First-principles data

formula	symmetry	system	functional	remark	result
WTaSi₂	Pm, no. 6	on the lattice of TaWAl2	DFT-PBEsol	-	mean distance to the nearest neighbour 2.648 Å; mean distance from the Si site to its 12 nearest neighbours 2.820 Å
PbSn₃Cs₄Sb₄	P3m1, no. 156	-	GW (G0W0@r2SCAN)	-	calculated band gap 0.43 eV
CuIrCa	Imma, no. 74	on the lattice of CaIrPd	vdW-DF-cx	-	density of states within about 0.2 eV of the Fermi level 0.738 states/eV per atom
SnAg₂GeBr₆	R3, no. 146	-3% uniaxial strain along [0001]	PET-MAD-S 1.6+D3(BJ) (machine-learned potential)	-	lowest optical phonon at the zone centre (negative if imaginary) 22.87 cm⁻¹
Ga₂IrRuLu	I4̄m2, no. 119	-	PET-OMat-S (machine-learned potential)	-	formation energy -0.51 eV per atom
InZn₂HfLi₂	I4/mmm, no. 139	-	optB86b-vdW	-	calculated band gap 0.00 eV
CaN₂Cl₂	C2/m, no. 12	+2.4% biaxial strain in the (001) plane, other dimensions held	rVV10	without LO-TO splitting	highest zone-center phonon frequency 2313 cm⁻¹
In₂LiAgSe₄	I4̄, no. 82	on the lattice of NaLiIn2Se4	DFT (r2SCAN)	without LO-TO splitting	highest zone-center phonon frequency 268 cm⁻¹
SnGeS4	I-4	-	DFT-PBEsol	-	lowest optical phonon at the zone centre (negative if imaginary) 76.00 cm⁻¹; mean electronic relative permittivity 6.053; long-wavelength refractive index (mean over directions) 2.460
Bi₂In₂PdAg	F222, no. 22	-	LAK	doubtful: it includes the strain energy of another functional's geometry	formation energy 0.04 eV per atom
Ba2Sr2Ti2Te7Se	P1	-	MACE-MPA-0+D3(BJ) (machine-learned potential)	without LO-TO splitting	highest zone-center phonon frequency 322 cm⁻¹
PbMgNa₂Se₄	I4̄, no. 82	at 1 GPa	DFT (r2SCAN)	-	calculated smallest direct gap 1.405 eV
Cr₂Ti	Fd3̄m, no. 227	+3% biaxial strain in the (001) plane, other dimensions held	DFT-PBEsol	-	lowest optical phonon at the zone centre (negative if imaginary) 210.2 cm⁻¹
CGe2Pb5	I-42m	-	PET-MAD-S 1.6 (machine-learned potential)	-	bulk modulus 49 GPa
CH₃Cl	Cmc2₁, no. 36	at 3 GPa	revM11	-	calculated smallest direct gap 13.30 eV
Mg₃Sr₂O₅	Immm, no. 71	+1.6% uniaxial strain along [001]	DFT (r2SCAN)	-	lattice constant a 3.374 Å; lattice constant b 4.085 Å; lattice constant c 18.87 Å; density 4.190 g/cm³; mean distance to the nearest neighbour 2.158 Å; shortest distance from Sr to its first shell of neighbours 2.646 Å